Simulation summary

Within TASK, an N vacancy in the near-interface region of Si3N4 on polar-face Al0.25Ga0.75N (2.3 Å into the amorphous Si3N4 from interface 2, the N face, (000-1), of Al0.25Ga0.75N against Si3N4, at a site bonded to 3 Si) (remark: one site in one model; one charge is only metastable; the defect moves or rebonds away from this site; not converged with the cell's size; the same calculation in HSE06 missed its lab check) is found to have a (-1/-2) charge transition level above the VBM of Al0.25Ga0.75N of 5.31 eV.
an O vacancy near the interface of Al2O3 on Al0.25Ga0.75N(0001) (3.0 Å into the amorphous Al2O3 from interface 1, the Ga face, (0001), of Al0.25Ga0.75N against Al2O3, at a site bonded to 4 Al) was studied in TASK (remark: one site in one model; a lower structure may be missing; the same calculation in HSE06 missed its lab check), where its (+2/+1) charge transition level above the VBM of Al0.25Ga0.75N equals 2.98 eV.